{"compound": "Al2TlNaTe4", "space_group": "I422", "method": "r2SCAN+rVV10", "magnetic moment [μ_B/atom]": 0.00}